{"compound": "(2×2)-O/Ru(0001) (0.25 ML, hcp hollow)", "system": "N atom (in C6H18N3Sn; bonded to 2 C and Sn; N-C 1.41 to 1.45 Å, N-Sn 2.12 Å) of reacted Sn(NMe2)4 (split into C6H18N3Sn (on Ru) and C2H6N (on Ru)), adsorbed at an areal density of 0.99/nm²", "method": "r²SCAN+rVV10", "remark": "other products may be lower", "perpendicular height above the outermost heavy atom of the adsorbate-free substrate [Å]": 2.2}
{"compound": "non-crystalline HfO2 carrying 6.7 OH per nm² of surface", "system": "Mo atom (bonded to 2 O and 2 Cl, and to 2 O of the surface) of intact adsorbed MoO2Cl2, adsorbed at an areal density of 0.84/nm²", "method": "r²SCAN+rVV10", "remark": "one small patch, and a learned potential made the glass", "perpendicular height above the outermost heavy atom of the adsorbate-free substrate [Å]": 0.0}